First-principles data

crystal  space group  case  theory  remark  result
reaction 3 Mo(N(CH3)2)4(g) + SiH3CH3(g) → Mo3Si(s) + 12 CH3NCH2(g) + 7 H2(g) + CH4(g)  -  -  CCSD(T) with measured sublimation enthalpies and rev-vdW-DF2's formation energy of the solid  -  ΔH_298K for the reaction 4.17 eV
β-Si3N4(0001) with surface densities of 6.0 nm⁻² for NH2 and 6.0 nm⁻² for NH  -  band of the N-H stretch of hydrogen-bonded NH2 bonded to Hf and Si (one mode per cell) at the reacting site after the step N-HfCl3* + NH3 → N-HfCl2(NH2)* + HCl (earlier: HfCl4 binds at N-H and loses Cl as HCl), lateral cell size 1.5 nm²  PBEsol  such values missed their lab check in r2SCAN+rVV10; the product may have lower forms  wave number (harmonic) 3005 1/cm
Nb  Im-3m  interstitial O, most stable site, O next to 6 Nb  r2SCAN  rough, from a coarse k-mesh  relaxation volume 7.1 Å3
O⁻ + MoClBr⁺ ion-pair channel of gas-phase MoOClBr under electron impact  -  -  r2SCAN-D4//ωB97X-D3(BJ)  not checked against measurements  thermodynamic threshold (T = 0 K) 13.68 eV
DMAC (AlMe2Cl) on bare In0.5Ga0.5As(110)  -  molecular adsorption, coverage 0.69 nm⁻²  HSE06-D3//r2SCAN+rVV10  the same calculation in r2SCAN+rVV10 missed its lab check; the alloy is an ordered stand-in; counts from the monomer, though the vapour can be largely dimers  adsorption energy (negative if bound) -1.89 eV
silicon-doped HfO2 in the polar Pca2_1 phase, Si on 6.25% of cation sites  -  epitaxially strained to the (111) plane of the polar phase at -2% biaxial strain, in its own lowest-energy orientation, single Hf30Si2O64 SQS  r2SCAN  not checked against measurements  energy above the polar Pca2_1 film -1.3 meV per formula unit
ring-to-chain isomerization of adsorbed C6 on Ir(211)  -  chain-C6: a chain of bare carbon atoms, ring-C6: a ring of bare carbon atoms  rev-vdW-DF2  -  length of the breaking C-C bond at the TS 1.89 Å; magnitude of the TS imaginary frequency with the slab atoms held fixed 354 1/cm; total net Bader charge of the adsorbed species in the TS geometry -1.19 e; ZPVE correction to the forward barrier height -0.07 eV
NH3 adsorbate on dimerized Si0.5Ge0.5(100), 2×1 reconstruction, every dimer atom carrying exactly one Cl  -  molecular adsorption, coverage 0.82 nm⁻²  ωB97M-V//r2SCAN+rVV10  not checked against measurements; one random arrangement of the alloy  adsorption energy (negative if bound) -0.52 eV
gallium mononitride (GaN)  P63mc  wurtzite, equibiaxial tensile strain in the (11-20) plane, out-of-plane stress relaxed  r2SCAN  -  out-of-plane strain at 0.8% biaxial strain -0.5 %; out-of-plane strain at 2% biaxial strain -1.1 %; out-of-plane strain at 4% biaxial strain -2.0 %; out-of-plane strain at 6% biaxial strain -2.7 %; out-of-plane strain at 8% biaxial strain -3.2 %; out-of-plane strain at 10% biaxial strain -3.6 %
alpha-aluminum(III) oxide  -  Ru_Al, net spin moment: 1 μB for charge -2, 2 μB for charge -3, metastable defect configuration for charge -2  r2SCAN + one-dimensional multiphonon theory with HSE06 coupling  one charge is never the lowest (negative U); the carrier changes its orbital on the way; other routes probably dominate; such values missed their lab check badly, and real capture can be far faster  direct multiphonon-emission cross section for conduction-band electron capture at room temperature, q = -2 1.9e-24 cm²
amorphous InGaZnO4 with 6.9 OH groups/nm²  -  surface O atom (bonded to H and Ga, and to Sn of the adsorbate; 1.1 Å below the adsorbate-free surface's top heavy atom) beside intact adsorbed Sn(NMe2)4, 0.86 nm⁻² coverage  r2SCAN ΔSCF on r2SCAN+rVV10 geometries  its lab check passed, but had no case like this; one small patch, and a learned potential made the glass; the surface is metastable, as it has a lower form; at best metastable, as a reacted form is lower  O 1s core-level binding energy (CLBE, from the surface's pre-adsorption vacuum level, aligned to one measured peak) 536.49 eV; O 1s relative binding energy (substrate line set to zero) 1.94 eV; initial-state contribution to the O 1s core-level shift relative to the substrate peak 0.96 eV; final-state contribution to the O 1s core-level shift relative to the substrate peak 0.98 eV
adsorbed SiH2 on the Si-terminated (011) facet of PtSi (axes chosen so that b < a < c)  -  -  rev-vdW-DF2  this method missed its lab check  formation energy referenced to gas-phase SiH4 and H2 -0.54 eV
low-density amorphous SiO2  -  one NH3 molecule  r2SCAN on r2SCAN+rVV10 geometries  not checked against measurements; the glass is a bond-switching model; in some cells the top is approximate, as no saddle converged, or what the saddle joins is unconfirmed, or a lower path may be missing, or one of the path's saddles is unconfirmed, so the barrier may be too low  median permeation barrier over 5 cells (highest point on the lowest-barrier path through the glass, relative to the free gas) 0.01 eV; median percolation barrier for diffusion through 5 glass cells, each measured from its deepest site 0.66 eV
the reaction Si3H8* → SiH3SiH2SiH2* + H* on Ni-terminated δ-Ni2Si(100) (axes b < a < c)  -  -  r2SCAN+rVV10//rev-vdW-DF2  not checked against measurements; an adsorbate has partly split  reaction energy with each species adsorbed separately -0.74 eV
the gas-phase reaction CrCp(CO)2(NO) → Cr(CO)2(NO) + Cp  -  -  a collision-limit estimate on ωB97M(2)//PBE0-D3(BJ)  not checked against measurements; the functionals disagree widely; far from the other functionals  log10 of an upper bound on the high-pressure rate constant in s⁻¹ at 200 °C -49.3; log10 of an upper bound on the high-pressure rate constant in s⁻¹ at 300 °C -36.8; log10 of an upper bound on the high-pressure rate constant in s⁻¹ at 400 °C -28.0
the gas-phase ion-pair formation e⁻ + MoHCl3 → MoHCl2⁺ + Cl⁻ + e⁻  -  -  ωB97M-V//ωB97X-D3(BJ)  not checked against measurements  thermodynamic threshold (T = 0 K) 9.07 eV